Calculated properties

Calculations on Y3Rh7Pd2 in R-3m with DFT-r2SCAN yield a spectral extent of optical hyperbolicity of 0.00 eV and an average interband ε₂ between 800 and 2500 nm of 62. With DFT-r2SCAN, we obtain for La₂NiCu₃ in Pmm2 a La 5d partial density of states at the Fermi level per eV per La atom of 1.15, a La 4f partial density of states at the Fermi level per eV per La atom of 0.11, a Ni 3d partial density of states at the Fermi level per eV per Ni atom of 0.44 and a Cu 3d partial density of states at the Fermi level per eV per Cu atom of 0.087.